DFT results

formula	symmetry	case	functional	remark	result
AsSeCl	C2/m	at 2 GPa	DD-PBE0	-	calculated band gap 1.47 eV
MgCd$_{2}$HgSSe$_{3}$	No. 6	-	LDA+SOC	doubtful: it includes the strain energy of another functional's geometry	energy of formation -0.64 eV per atom
Sr4Pd3PtAs4	C2	-	PBEsol	-	bulk modulus 79 GPa
Nb$_{6}$IrAl	No. 200	-	HSE06	-	volume 17.0 Å³ per atom
ZnPd$_{5}$As	No. 123	-	PBEsol	-	density of states within about 0.2 eV of the Fermi level 0.430 states/eV per atom; shear modulus (Hill average) 61.32 GPa; Young's modulus (Hill average) 164.8 GPa; elastic constant C11 235.8 GPa; elastic constant C12 143.7 GPa; elastic constant C13 149.2 GPa
TiCu$_{2}$Al	No. 225	biaxial ε$_{∥}$ = +1.6%, (001) plane	HISS	-	density of states within about 0.2 eV of the Fermi level 0.326 states/eV per atom; mean Fermi velocity 6.584 10⁵ m/s; energy relative to the unstrained cell 1.692 meV/atom; mean in-plane stress, positive in tension 1.687 GPa
CaCuAl	No. 129	-	HSE06	-	volume 21.3 Å³ per atom
ZrGaAl$_{2}$	No. 139	-	PBEsol	-	elastic Debye temperature 511.7 K
CsPdBr$_{3}$	No. 12	biaxial ε$_{∥}$ = +4.5%, (100) plane	optB88-vdW	-	energy relative to the unstrained cell 6.206 meV/atom; mean in-plane stress, positive in tension 0.595 GPa
BaNi3Zn2	P6/mmm	-	LAK	-	volume 17.2 Å³ per atom
Rb$_{3}$AuCl$_{2}$	No. 139	-	PET-OMat-S (machine-learned potential)	-	elastic constant C44 3.91 GPa; Poisson's ratio (Hill average) 0.265; longitudinal speed of sound in a polycrystal 2.296 km/s; transverse speed of sound in a polycrystal 1.298 km/s; elastic Debye temperature 125.6 K
In$_{4}$BNP$_{4}$	No. 160	-	r²SCAN	-	density 4.863 g/cm³; mean distance to the nearest neighbour 2.270 Å; lattice constant a 3.862 Å; lattice constant c 48.22 Å; mean distance from the In site to its first shell of neighbours 2.422 Å
Mo$_{2}$RuAl$_{3}$	No. 194	-	HSE06	-	density of states within about 0.4 eV of the Fermi level 0.438 states/eV per atom
BaCu2	Fd-3m	on the lattice of BaPd2	WC	-	density of states within about 0.2 eV of the Fermi level 0.357 states/eV per atom
Ag$_{2}$ZnSiS$_{2}$TeSe	No. 1	-	PBEsol	doubtful	static permittivity 11.4
Hg$_{3}$Be$_{2}$Se$_{5}$	No. 160	-	optPBE-vdW	without LO-TO splitting	top optical phonon 533 cm⁻¹
ZrPt$_{2}$	No. 139	-	PET-OMat-S (machine-learned potential)	-	energy of formation -1.02 eV per atom
In3BP3As	Cm	-	r²SCAN	-	hole mass (harmonic mean over directions) 0.128 m_e
NiCu$_{3}$In$_{2}$	No. 164	-	LDA	-	density of states within about 0.2 eV of the Fermi level 0.299 states/eV per atom
GaAl2NP2	Cm	-	HSE06	doubtful: it includes the strain energy of another functional's geometry	energy of formation -0.69 eV per atom
Hf5Zr3S4	Cm	-	PET-OMat-S (machine-learned potential)	-	shear modulus (Hill average) 63.82 GPa; Young's modulus (Hill average) 164.5 GPa; highest zone-centre vibration of the computed cell 358.7 cm⁻¹; energy of mixing from Zr2S and Hf2S in the P-3m1 structure -0.183 meV/atom; Poisson's ratio (Hill average) 0.289; longitudinal speed of sound in a polycrystal 4.864 km/s
Ga$_{5}$N$_{2}$As$_{3}$	No. 119	-	r2SCAN-L	-	calculated smallest direct gap 0.177 eV
BaNiBr6	R-3m	-	LDA	-	volume 25.9 Å³ per atom
ordered AlP$_{0.8}$Sb$_{0.2}$	No. 8	cell parameters taken from Ga$_{5}$P$_{4}$Sb	HSE06	without LO-TO splitting	top optical phonon 444 cm⁻¹